{"compound": "tetragonal Nb5Si3(110)/α-AlAsO4(01-12)", "method": "r2SCAN+rVV10", "minimum atom–atom distance between film and substrate [Å]": 2.16, "interface dipole potential [eV]": -1.12}